DFT results

Calculations on CaWO4 (P2/c) with HSE06 yield a magnetic moment of 0.00 μB/atom.

Calculations on Pt2S3 (C2/m) with r2SCAN+D4 yield a magnetic moment of 0.00 μB/atom.

Calculations on Ti5Nb3 (Pmm2) with r²SCAN yield a magnetic moment of 0.00 μB/atom.

Calculations on Dy2InSe (Cmcm) with r²SCAN (remark: 4f moments left out) yield a magnetic moment of 0.00 μB/atom.